First-principles data

monoclinic Nb₂AsP (Pc) | DFT (PBE) | volume: 16.9 Å³ per atom
hexagonal SiGe (P6₃mc) | HSEsol | computed widest gap near the Fermi level: 0.925 eV | computed gap between filled and empty levels: 0.925 eV [observed: Si0.5Ge0.5 (alloy, amorphous): optical gap = 1.45 eV (film, hydrogenated a-Si,Ge:H, about 50 at.% Ge, glow discharge, Tauc plot)]
hexagonal RbC₈ (101̄0) (P6/mmm), 12.9 Å film | DFT-LDA | density of states within about 0.2 eV of the Fermi level: 0.537 states/eV per atom
monoclinic GeSi₂N₄ (Pm) | DFT (PBEsol) | lattice constant a: 7.736 Å | lattice constant b: 2.965 Å | lattice constant c: 7.766 Å
gamma-Ge₃N₄ (Fd3̄m), In_Ge (4-fold site), 16.7% In | PBE+D3(BJ) | computed widest gap near the Fermi level: 1.343 eV | computed gap between filled and empty levels: 0.000 eV
orthorhombic HfZrO₄ (Pmma) | DFT (PBEsol) | lattice constant a: 6.454 Å | lattice constant b: 3.986 Å | lattice constant c: 9.647 Å
CrTaO4 (Cmmm), Ru substituting for Ta, 1 in 4 | DFT (PBE) (remark: doubtful) | computed gap between filled and empty levels: 0.000 eV
tetragonal ZrTiN₂ (110) (P4/mmm), 11.0 Å film | DFT (PBE) | computed band gap: 0.00 eV
rhombohedral LaYAl₂O₆ (R32) | AM05 | computed widest gap near the Fermi level: 4.505 eV | computed gap between filled and empty levels: 4.505 eV
Tl2O (R-3m), sheet, 2 layers | rVV10 | hole mass (harmonic mean over directions): 0.378 m_e
rhombohedral InGaSeTe (R3m) | PET-OMAD-S+D3(BJ) (machine-learned potential) | volume: 27.6 Å³ per atom
CoNi4Si10 (Immm), neutral Si vacancy (next to 4 Ni), 30-atom cell | DFT (PBE) | mean outward shift of the defect site's first shell of neighbours: 0.039 Å | largest shift of a host atom: 0.061 Å